First-principles data

1. bare anatase TiO2(001), etch step *Ti + *OH + HCl(g) → *Ti-Cl + H2O(g) (HCl turning OH into H2O; once the site has reacted with 1 HCl), 1.28 nm² cell: r2SCAN+rVV10 (remark: the surface is metastable, as it has a lower form) zero-point correction to the adsorption energy before reaction 0.02 eV
2. hydroxylated MgO(111), with 13.1 bridging OH per nm², reaction O-Mg(C5H5)* + O3 → O-Mg(C5H5O3)* (oxidant's insertion; following O-H* + MgCp2 → O-Mg(C5H5)* + CpH; the grafted Mg is bonded to one O and two OH of the surface), 0.91 nm² cell: r2SCAN+rVV10 (remark: an electron probably moves on adsorption; its electronic state is in doubt; the surface has already gained unpaired spins) zero-point correction to the adsorption energy before reaction 0.00 eV